{"formula": "γ-InSe", "sg": "R3m", "case": "+4.5% shear deformation between [1-100] and [0001]", "xc": "r2SCAN+D3(BJ)", "frequency of the lowest Γ-point optical mode (negative values denote imaginary frequencies) [cm-1]": 38.85}
{"formula": "Mg₂HgZnSe₄", "sg": "P3m1", "xc": "r²SCAN", "frequency of the lowest Γ-point optical mode (negative values denote imaginary frequencies) [cm-1]": 23.57, "average lattice thermal conductivity at 300 K [W/mK]": 2.555, "lattice thermal conductivity κ⊥ (normal to c) at 300 K [W/mK]": 3.299, "lattice thermal conductivity (κxx + κyy + κzz)/3 at 300 K with one isotope per element [W/mK]": 2.648}
{"formula": "TiAu₂Cd", "sg": "Fm-3m", "xc": "r²SCAN", "frequency of the lowest Γ-point optical mode (negative values denote imaginary frequencies) [cm-1]": 84.12}
{"formula": "Be2CdS2Se", "sg": "Cmc21", "xc": "PET-OMat-S (machine-learned potential)", "frequency of the lowest Γ-point optical mode (negative values denote imaginary frequencies) [cm-1]": 58.98}
{"formula": "In₄AsPBi₂", "sg": "I-4", "case": "(001) in-plane biaxial strain of +1.5%, no out-of-plane cell relaxation", "xc": "GGA-PBEsol", "frequency of the lowest Γ-point optical mode (negative values denote imaginary frequencies) [cm-1]": 33.30}
{"formula": "FrRb₂TaO₄", "sg": "I-42m", "case": "keeping the FrK₂TaO₄ lattice", "xc": "r²SCAN", "frequency of the lowest Γ-point optical mode (negative values denote imaginary frequencies) [cm-1]": -45.72}
{"formula": "WMoNiAl", "sg": "F-43m", "case": "keeping the TaMoNiAl lattice", "xc": "GGA-PBEsol", "frequency of the lowest Γ-point optical mode (negative values denote imaginary frequencies) [cm-1]": 146.6}
{"formula": "Te₄Sb₃AsI₄", "sg": "Cm", "xc": "HSE06+D3(BJ)", "frequency of the lowest Γ-point optical mode (negative values denote imaginary frequencies) [cm-1]": 39.76}
{"formula": "N₃SO₂F", "sg": "Cc", "case": "under 1.5 GPa pressure", "xc": "r2SCAN+D3(BJ)", "frequency of the lowest Γ-point optical mode (negative values denote imaginary frequencies) [cm-1]": 58.15}
{"formula": "Hf3CN2", "sg": "Immm", "xc": "GGA-PBEsol", "frequency of the lowest Γ-point optical mode (negative values denote imaginary frequencies) [cm-1]": 136.7, "electron-phonon coupling constant λ": 0.502, "mean free path le of conduction electrons at 300 K [nm]": 8.587}
{"formula": "Pb2SeTe", "sg": "P-6m2", "xc": "GGA-PBEsol", "frequency of the lowest Γ-point optical mode (negative values denote imaginary frequencies) [cm-1]": 16.19}
{"formula": "ZnHgTe2", "sg": "P3m1", "case": "+3% biaxial strain in the (11-20) plane", "xc": "Stillinger-Weber (force field)", "frequency of the lowest Γ-point optical mode (negative values denote imaginary frequencies) [cm-1]": 29.27}
{"formula": "Zr₂InN", "sg": "P6₃/mmc", "case": "+1.5% strain along the [0001] axis, no transverse cell relaxation", "xc": "HSE", "frequency of the lowest Γ-point optical mode (negative values denote imaginary frequencies) [cm-1]": 63.29}
{"formula": "MnFeIr₂", "sg": "I-4m2", "xc": "r²SCAN", "frequency of the lowest Γ-point optical mode (negative values denote imaginary frequencies) [cm-1]": 119.5}
{"formula": "NbMoSeTe₃", "sg": "P3m1", "xc": "r2SCAN+rVV10", "frequency of the lowest Γ-point optical mode (negative values denote imaginary frequencies) [cm-1]": 21.85}
{"formula": "KLiCu2Br4", "sg": "I222", "xc": "GGA-PBEsol", "frequency of the lowest Γ-point optical mode (negative values denote imaginary frequencies) [cm-1]": 27.09, "average ε∞": 3.808, "direction-averaged n(0)": 1.951}
{"formula": "Cs2TeO4", "sg": "I-42m", "case": "on the lattice of Rb2TeO4", "xc": "GGA-PBEsol", "frequency of the lowest Γ-point optical mode (negative values denote imaginary frequencies) [cm-1]": -51.60, "average ε∞": 2.361, "direction-averaged n(0)": 1.536, "ne − no": -0.016}
{"formula": "La₂CrMoO₈", "sg": "C2", "xc": "r²SCAN", "remark": "doubtful", "frequency of the lowest Γ-point optical mode (negative values denote imaginary frequencies) [cm-1]": 79.39}
{"formula": "CaTa₂O₆", "sg": "C2/m", "xc": "r2SCAN+D3(BJ)-ATM", "frequency of the lowest Γ-point optical mode (negative values denote imaginary frequencies) [cm-1]": 118.8, "average ε∞": 3.725, "direction-averaged n(0)": 1.930}
{"formula": "CrFeCoSi", "sg": "F-43m", "xc": "GGA-PBEsol", "frequency of the lowest Γ-point optical mode (negative values denote imaginary frequencies) [cm-1]": 257.9}
{"formula": "CdCN2", "sg": "I-42d", "case": "-1.5% biaxial strain in the (100) plane", "xc": "HSE", "frequency of the lowest Γ-point optical mode (negative values denote imaginary frequencies) [cm-1]": 31.58}
{"formula": "Cd₂Sn₂AsBiSb₂", "sg": "C2", "xc": "r²SCAN", "frequency of the lowest Γ-point optical mode (negative values denote imaginary frequencies) [cm-1]": 29.31}
{"formula": "MgZnSi", "sg": "F-43m", "xc": "HSE", "frequency of the lowest Γ-point optical mode (negative values denote imaginary frequencies) [cm-1]": 239.9}
{"formula": "CsK2AsO4", "sg": "I-42m", "xc": "LDA", "frequency of the lowest Γ-point optical mode (negative values denote imaginary frequencies) [cm-1]": 50.38}